DFT results

Crystal, Space group, Theory, Result
NbO2F, Cc, DFT (r2SCAN), P_s 30.7 μC cm⁻²; upper bound on the polarization switching barrier 3.7 meV/atom; upper bound on the polar well depth 3.7 meV/atom; upper bound on the ideal switching field 2.0 MV/cm; energy of the nonpolar reference structure relative to the polar phase 3.7 meV/atom
Mo2Se3S, P-6m2, r²SCAN+rVV10, P_s 0.0 μC cm⁻²
Mn2(PO4)Cl, Pna2_1, r²SCAN+U, P_s 32.0 μC cm⁻²; upper bound on the polarization switching barrier 74.3 meV/atom; upper bound on the polar well depth 55.8 meV/atom; upper bound on the ideal switching field 90.1 MV/cm; energy of the nonpolar reference structure relative to the polar phase 55.8 meV/atom
Ag(O2)F, C222_1, DFT (r2SCAN), P_s 0.0 μC cm⁻²
RbMnBr3, P6_3cm, r²SCAN+U+rVV10, P_s 0.6 μC cm⁻²; upper bound on the polarization switching barrier 0.1 meV/atom; upper bound on the polar well depth 0.1 meV/atom; energy of the nonpolar reference structure relative to the polar phase 0.1 meV/atom
Zn2GaSbO6, R3, DFT (r2SCAN), P_s 54.2 μC cm⁻²; upper bound on the polarization switching barrier 15.9 meV/atom; upper bound on the polar well depth 14.7 meV/atom; upper bound on the ideal switching field 13.0 MV/cm; energy of the nonpolar reference structure relative to the polar phase 14.7 meV/atom
Ag2NiScF7, Imm2, r²SCAN+U, P_s 3.3 μC cm⁻²; upper bound on the polarization switching barrier 0.3 meV/atom; upper bound on the polar well depth 0.3 meV/atom; energy of the nonpolar reference structure relative to the polar phase 0.3 meV/atom
Ca2Ta2O7, P21, DFT (r2SCAN), P_s 10.7 μC cm⁻²; upper bound on the polarization switching barrier 7.4 meV/atom; upper bound on the polar well depth 7.4 meV/atom; upper bound on the ideal switching field 18.2 MV/cm; energy of the nonpolar reference structure relative to the polar phase 7.4 meV/atom
CaMg(AsO4)F, C2/c, DFT (r2SCAN), P_s 0.0 μC cm⁻²